First-principles data

Within DFT-PBE, B substituting for C (site 1 of 2) in Nb3W2C2N3 [P3m1, #156] (doped with 12.5% boron) is found to have a DOS within ~0.4 eV of EF of 0.201 states/eV per atom.

Within DFT-PBEsol, neutral Ir on the W site (site 2 of 2) in W2RuIrO8 [Cmm2, #35] (calculated in a cell of 24 atoms) is found to have a mean outward relaxation of the nearest neighbours around the defect of 0.050 angstrom and a greatest distance moved by any host atom of 0.122 angstrom.

Within CHGNet 0.3.0 (machine-learned potential), the (110) MgV2O6 surface [C2/m, #12] (film 9.8 angstroms in thickness) is found to have a surface energy γ of 0.35 J m⁻².

Within DFT-PBE, a nanosheet of SnPb3Te2Se2 is found to have a maximum phonon frequency at Γ (simulation cell) of 170.4 cm^-1.

A neutral In vacancy in ScInN2 [Pmmn, #59] (calculated in a cell of 32 atoms) was studied in DFT-PBE (remark: doubtful: the moment doesn't fit the electron count, so bands are partly filled on this k-mesh), where its theoretical maximum bandgap in the neighbourhood of the Fermi energy equals 1.565 eV and its theoretical energy gap between occupied and unoccupied states equals 0.000 eV.

GaAlS3 [Cc, #9] was studied in DFT-r2SCAN, where its lattice constant a equals 11.26 angstrom, its unit-cell parameter b equals 6.465 angstrom, its c-axis length equals 7.032 angstrom, its density equals 2.929 g/cm3, its average nearest-neighbor distance equals 2.230 angstrom and its angle between the a and c axes of the conventional cell equals 121.3 degrees.

A sheet of In2SeS [P63mc] (3 layers) was studied in PBE+D3 (remark: doubtful), where its EA equals 5.07 eV.

Within r2SCAN+rVV10, MgCdSnSiO6 [R3, #146] is found to have a theoretical maximum bandgap in the neighbourhood of the Fermi energy of 3.074 eV and a theoretical energy gap between occupied and unoccupied states of 3.074 eV.